DFT results

Crystal & Space group & Case & Method & Volume [Å³/atom] \\
\hline
wurtzite gallium(III) antimonide & P6$_3$mc, #186 & - & DFT (PBEsol) & 29 \\
Zn$_2$HgCdTe$_4$ & P3m1, #156 & superlattice with 1/1 periodicity & DFT (LDA) & 30 \\